DFT results

Q: What does optB88-vdW//rev-vdW-DF2 give for the reaction Ru(CO)5(g) + 2 Al(C2H5)3(g) → RuAl2(s) + 6 C2H4(g) + 5 CO(g) + 3 H2(g) (remark: this method missed its lab check, putting depositions too far uphill)?
A: The electronic reaction energy ΔE_r is 6.72 eV, the ΔG_rxn (200 °C, each gas at 1 bar) is -1.21 eV, the ΔG_rxn (300 °C, each gas at 1 bar) is -2.63 eV and the ΔG_rxn (400 °C, each gas at 1 bar) is -4.04 eV.

Task: estimate the r²SCAN+rVV10//rev-vdW-DF2 result for the reaction Co(CO)3(NO)(g) + 2 SiH3N(CH3)2(g) → CoSi2(s) + HN(CH3)2(g) + HCN(g) + 4 CO(g) + 7/2 H2(g) + NH3(g) (remark: this method missed its lab check, putting depositions too far uphill).
Answer: electronic reaction energy ΔE_r 2.59 eV, ΔG_rxn (200 °C, each gas at 1 bar) -2.57 eV, ΔG_rxn (300 °C, each gas at 1 bar) -3.53 eV and ΔG_rxn (400 °C, each gas at 1 bar) -4.48 eV

Task: estimate the r²SCAN+rVV10//rev-vdW-DF2 result for the reaction WO2Cl2(g) + 3/2 N2H4(g) → W(s) + 3/2 N2(g) + 2 HCl(g) + 2 H2O(g) (remark: this method missed its lab check, putting depositions too far uphill).
Answer: electronic reaction energy ΔE_r 0.46 eV, ΔG_rxn (200 °C, each gas at 1 bar) -1.82 eV, ΔG_rxn (300 °C, each gas at 1 bar) -2.22 eV and ΔG_rxn (400 °C, each gas at 1 bar) -2.62 eV

Q: What does optB88-vdW//rev-vdW-DF2 give for the reaction Ir(C2H4)2(acac)(g) → Ir(s) + 13/4 C2H4(g) + 2 CO(g) + 1/2 CH4(g) (acac: acetylacetonate) (remark: this method missed its lab check, putting depositions too far uphill)?
A: The electronic reaction energy ΔE_r is 2.54 eV, the ΔG_rxn (200 °C, each gas at 1 bar) is -1.40 eV, the ΔG_rxn (300 °C, each gas at 1 bar) is -2.14 eV and the ΔG_rxn (400 °C, each gas at 1 bar) is -2.88 eV.

Task: estimate the RPBE//rev-vdW-DF2 result for the reaction Co(tmeda)Cl2(g) + 2/7 (CH3)2NNH2(g) → Co(s) + 6/7 tmeda(g) + 1/7 CH3N(CH3)CHCHN(CH3)CH3(g) + 4/7 HCN(g) + 2 HCl(g) (tmeda: tetramethylethylenediamine) (remark: this method missed its lab check, putting depositions too far uphill).
Answer: electronic reaction energy ΔE_r 1.33 eV, ΔG_rxn (200 °C, each gas at 1 bar) -0.55 eV, ΔG_rxn (300 °C, each gas at 1 bar) -0.87 eV and ΔG_rxn (400 °C, each gas at 1 bar) -1.19 eV

Task: estimate the optB88-vdW//rev-vdW-DF2 result for the reaction Mo(C6H6)2(g) + 6 NH3(g) → Mo(s) + C6H6(g) + 6 HCN(g) + 9 H2(g) (remark: this method missed its lab check, putting depositions too far uphill).
Answer: electronic reaction energy ΔE_r 10.73 eV, ΔG_rxn (200 °C, each gas at 1 bar) 2.68 eV, ΔG_rxn (300 °C, each gas at 1 bar) 1.43 eV and ΔG_rxn (400 °C, each gas at 1 bar) 0.17 eV

Q: What does rev-vdW-DF2 give for the reaction 1/3 AlH3(N(CH3)3)(g) + 1/4 [CuCl]4(g) → Cu(s) + 1/3 AlCl3(g) + 1/3 N(CH3)3(g) + 1/2 H2(g) (remark: this method missed its lab check, putting depositions too far uphill)?
A: The electronic reaction energy ΔE_r is -1.13 eV, the ΔG_rxn (200 °C, each gas at 1 bar) is -1.43 eV, the ΔG_rxn (300 °C, each gas at 1 bar) is -1.49 eV and the ΔG_rxn (400 °C, each gas at 1 bar) is -1.55 eV.

Q: What does r²SCAN+rVV10//rev-vdW-DF2 give for the reaction TiF4(g) + 7/2 SiHCl3(g) + 4 H2(g) → TiSi2(s) + SiHF3(g) + 1/2 SiF2(g) + 21/2 HCl(g) (remark: this method missed its lab check, putting depositions too far uphill)?
A: The electronic reaction energy ΔE_r is 8.20 eV, the ΔG_rxn (200 °C, each gas at 1 bar) is 5.82 eV, the ΔG_rxn (300 °C, each gas at 1 bar) is 5.33 eV and the ΔG_rxn (400 °C, each gas at 1 bar) is 4.85 eV.

Q: What does optB88-vdW//rev-vdW-DF2 give for the reaction 1/3 AlH3(N(CH3)3)(g) + 1/2 [RhCl(CO)2]2(g) → Rh(s) + 1/3 AlCl3(g) + 1/3 N(CH3)3(g) + 2 CO(g) + 1/2 H2(g) (remark: this method missed its lab check, putting depositions too far uphill)?
A: The electronic reaction energy ΔE_r is 0.67 eV, the ΔG_rxn (200 °C, each gas at 1 bar) is -0.99 eV, the ΔG_rxn (300 °C, each gas at 1 bar) is -1.30 eV and the ΔG_rxn (400 °C, each gas at 1 bar) is -1.61 eV.

Task: estimate the r²SCAN+rVV10//rev-vdW-DF2 result for the reaction Ru(dmbd)(CO)3(g) + AlH(CH3)2(g) → RuAl(s) + 25/14 CHCCCH(g) + 3 CO(g) + 5 H2(g) + 6/7 CH4(g) (dmbd: 2,3-dimethylbutadiene) (remark: this method missed its lab check, putting depositions too far uphill).
Answer: electronic reaction energy ΔE_r 10.59 eV, ΔG_rxn (200 °C, each gas at 1 bar) 3.96 eV, ΔG_rxn (300 °C, each gas at 1 bar) 2.82 eV and ΔG_rxn (400 °C, each gas at 1 bar) 1.68 eV

Task: estimate the optB88-vdW//rev-vdW-DF2 result for the reaction Ru(cymene)(chd)(g) + 5/2 (CH3)3CNH2(g) → Ru(s) + 47/4 C2H4(g) + 5/2 HCN(g) (chd: 1,3-cyclohexadiene, cymene: p-cymene) (remark: this method missed its lab check, putting depositions too far uphill).
Answer: electronic reaction energy ΔE_r 12.62 eV, ΔG_rxn (200 °C, each gas at 1 bar) 2.85 eV, ΔG_rxn (300 °C, each gas at 1 bar) 1.05 eV and ΔG_rxn (400 °C, each gas at 1 bar) -0.73 eV

Task: estimate the r²SCAN+rVV10//rev-vdW-DF2 result for the reaction Sc(acac)3(g) + 1/2 Si2H6(g) → ScSi(s) + 9/4 CH3C(O)CHCCH2(g) + 15/4 CO(g) + 21/4 H2(g) (acac: acetylacetonate) (remark: this method missed its lab check, putting depositions too far uphill).
Answer: electronic reaction energy ΔE_r 15.88 eV, ΔG_rxn (200 °C, each gas at 1 bar) 7.69 eV, ΔG_rxn (300 °C, each gas at 1 bar) 6.25 eV and ΔG_rxn (400 °C, each gas at 1 bar) 4.82 eV